Simulation summary

Calculations on AgAlO2 (Pna21) (+3.6% shear strain between [001] and [010]) with LDA yield an energy relative to the unstrained cell of 1.544 meV/atom and a shear stress of 1.139 GPa. With r²SCAN, we obtain for In4BiSb3 (P-43m, No. 215) (+2.4% uniaxial strain along [001]) an energy relative to the unstrained cell of 2.323 meV/atom and a uniaxial stress, positive in tension of 0.921 GPa. With SevenNet-0+D3(BJ) (machine-learned potential), we obtain for GaAl2BP4 (P3m1, No. 156) (+1% biaxial strain in the (0001) plane) an energy relative to the unstrained cell of 1.818 meV/atom and a mean in-plane stress, positive in tension of 1.625 GPa. With GFN1-xTB (tight binding), we obtain for Ge3Si (R3m, No. 160) (+2% biaxial strain in the (0001) plane) an energy relative to the unstrained cell of 8.174 meV/atom and a mean in-plane stress, positive in tension of 2.655 GPa.